PBEsol on r2SCAN geometries predicts that the intrinsic stacking fault on (111) in GaP (F-43m) (under 2% compressive biaxial strain in the plane) (remark: not checked against measurements) has a planar fault energy of 22.2 mJ/m².
r2SCAN+rVV10 predicts that tetrakis(dimethylamido)hafnium adsorbed on a full inhibitor layer of trimethoxy(propyl)silane (bound by Si(nPr)(OMe)3 + H* → SiC5H13O2* + CH4O; 2.0 per nm²) on a-WO$_3$ with 4.1 OH/nm² (W native oxide model) (1.46 nm² cell) (remark: not checked against measurements; its electronic state is in doubt; may be too low, as electrons probably enter the slab's coarsely sampled conduction band; one patch of a glass that a learned potential made; the adsorbed precursor has a lower state, perhaps behind a barrier) has an energy change on adsorption of the intact molecule (negative if bound) of -0.65 eV.
r2SCAN predicts that F incorporated on the O sublattice (FO) in alpha-Al$_2$O$_3$ (R$\bar{3}$c, #167) (charge -1, F relaxed off the site, like an interstitial beside a vacancy) has a minimum fluorine–aluminum separation within the combined coordination environment of F and its starting site of 1.74 Å, a stretching constant k(F–Al) for the nearest Al among atoms neighboring F or its starting site of 14.1 eV/Å², a distance r(F–Al) to the 2nd nearest of the Al atoms adjacent to F or to its site before relaxation of 1.91 Å, a F–Al bond-stretching force constant k (2nd closest Al among the neighbours of F and of its original site) of 3.2 eV/Å², a minimum fluorine–oxygen separation within the combined coordination environment of F and its starting site of 2.22 Å and a stretching constant k(F–O) for the nearest O among atoms neighboring F or its starting site of 8.2 eV/Å².
PBE0-D3(BJ)//ωB97X-D3(BJ) predicts that the CH$_3$CF$_2$CH$_2$ + H⁻ channel of DEA to gaseous CH$_3$CF$_2$CH$_3$ (parent molecule: 2,2-difluoropropane) (remark: not checked against measurements) has a thermodynamic threshold energy at 0 K of 3.71 eV.
optB88-vdW//rev-vdW-DF2 gives CHCHCHC(a) → CCHCHC(a) + H(a) on the Ru(0001) facet (remark: not checked against measurements) a reaction energy with each species adsorbed separately of -0.21 eV.
RPBE//r2SCAN+rVV10 predicts that the etch step (*O)3TiF + HF(g) + H2O(g) → (*O)2TiF2···*OH + H2O(g) (HF adding across the Ti-O back bond, with H2O as the proton's relay; Ti in place of the reacting Si atom) on α-cristobalite SiO$_2$(101) slab terminated by 4.9 single Si–OH groups per nm² of surface (1.63 nm² cell) (remark: not checked against measurements; a better way to the gas may need less) has a desorption energy of the gas-phase product of 0.41 eV.
r2SCAN predicts that an H atom (of a hydroxyl; nearest O at 0.976 and 2.28 Å; its O has Ga at 1.96 Å (which has 4 O), Ga at 2.20 Å (5 O), In at 2.37 Å (5 O)) at interstitial H (charge -1; as a hydroxyl; nearest metals Ga at 2.5 Å, Ga at 2.6 Å, In at 2.8 Å, Ga at 3.1 Å and Ga at 3.1 Å) in In-Ga-Zn oxide (amorphous, 2:1:1 metal atomic ratio) (remark: such values missed their lab check, which had only other elements; a learned potential made the glass; it may ionize in a larger cell; metals trap two of the electrons, and in HSE06 such forms are almost never as stable as charge +1; includes a lasting rearrangement of the glass) has a ²H quadrupole coupling C_Q (eQV_zz/h) of 0.269 MHz and a quadrupolar asymmetry of 0.01.
r2SCAN ΔSCF on HSE06 geometries predicts that an O atom (bonded to 2 Zr at 2.10 to 2.20 Å and 2 Hf at 2.28 to 2.42 Å; 2.1 Å from the defect's centre; 2.5 Å into the orthorhombic Hf0.5Zr0.5O2 from the interface) at an O vacancy (charge +2; 3.0 Å into the orthorhombic Hf0.5Zr0.5O2 from the interface) in a stack of orthorhombic Hf0.5Zr0.5O2(100) on amorphous SiO2 (remark: atoms' shifts narrowly missed their lab check; one small model of the interface; the alloy is an ordered stand-in) has a change in the same atom's O 1s binding energy on introducing the defect of 0.39 eV.
ωB97M-V//ωB97X-D3(BJ) predicts that the gas-phase ion-pair dissociation e⁻ + IrOCl4 → IrCl4⁺ + O⁻ + e⁻ (remark: not checked against measurements) has a thermodynamic threshold energy at 0 K of 10.83 eV.
r2SCAN+rVV10//rev-vdW-DF2 gives the reaction Ni(CH2CHCH2)(Cp)* → Ni(Cp)* + CH2CHCH2* on Ni/Si-terminated NiSi(111) precovered with 2.6 Si per nm² (1.16 nm² cell) (remark: the same calculation in rev-vdW-DF2 missed its lab check on clean surfaces' barriers) a reaction barrier measured from the adsorbed reactant of 0.21 eV and a TS energy vs. gas-phase reactant of -1.67 eV.
r2SCAN+rVV10 gives the reaction 1/2 Cl2(g) → Cl(surface) on Cl/GaAs(110) with 3.0 Cl atoms nm⁻² adsorbed on the originally clean surface (1.35 nm² cell) (remark: this method missed its lab check on metals; a rebuilt layer, which a real surface needn't reach) a mean reaction energy between zero coverage and this coverage of -1.83 eV and an average reaction energy from 1.5 per nm² to this coverage of -1.96 eV.
r2SCAN gives an O atom (bonded to 1 In and 3 Zn; 2.74 Å from the defect) at interstitial H (charge +1; as a hydroxyl; nearest metals Zn at 2.3 Å, In at 2.6 Å, In at 2.7 Å, In at 2.8 Å and In at 2.9 Å) in In-Ga-Zn oxide (amorphous, 5:1:3 metal atomic ratio) (remark: not checked against measurements; a learned potential made the glass; without the cell's charged background, about 0.2 eV higher per unit of positive charge; with the core hole its sign may differ) an initial-state chemical shift of the O 1s binding energy from its mean in the defect-free film of 0.01 eV and an initial-state ΔBE(O 1s) vs. the same atom without the defect of 0.04 eV.